Simulation summary

- 4H-silicon carbide [P6_3mc], defect pair of carbon-site oxygen and carbon-site sulfur, 4H polytype, charge +1, spin 1/2, on the hexagonal site of C and the hexagonal site of C, about C1 symmetry, nucleus: Si with 1 O at 1.77 Å and 3 C at 1.84 to 1.88 Å, 3.22 Å from the atom with the most spin: hybrid DFT (HSE06) (remark: probably depends on the cell's size; sensitive to the k-mesh; rough, as it's sensitive to the k-mesh; the isotropic part lacks core polarization) isotropic ²⁹Si hyperfine coupling a -54.2 MHz, axial ²⁹Si hyperfine coupling b (A∥ = a + 2b) -1.31 MHz
- diamond cubic silicon [Fd-3m], defect pair of a substitutional platinum dopant and a substitutional tellurium dopant, charge +1, spin 1/2, about Cs symmetry, nucleus: Si with 4 Si at 2.35 to 2.36 Å, 5.88 Å from the atom with the most spin, mean of 2 alike: PBEsol on HSE06 geometries (remark: the isotropic part lacks core polarization) isotropic ²⁹Si hyperfine coupling a -24.7 MHz, axial ²⁹Si hyperfine coupling b (A∥ = a + 2b) -3.56 MHz